DFT results

| compound | system | theory | remark | excess s-electron population in the atomic sphere over that of the same atom in the absence of the defect |
|---|---|---|---|---|
| amorphous indium gallium oxide with an atomic In:Ga ratio of 2:1 | In atom (with a share of the trapped electrons; neighbours O at 2.07, 2.16, 2.33 and 2.63 Å; nearest metal In at 2.94 Å; 2.13 Å from the defect) at interstitial H (charge -1; as a hydroxyl; nearest metals In at 2.1 Å, In at 2.4 Å, In at 2.4 Å, In at 2.7 Å and In at 2.8 Å) | DFT-r2SCAN | a learned potential made the glass; the structure isn't a minimum in HSE06; it may ionize in a larger cell; metals trap two of the electrons, and in HSE06 such forms are almost never as stable as charge +1 | 0.22 |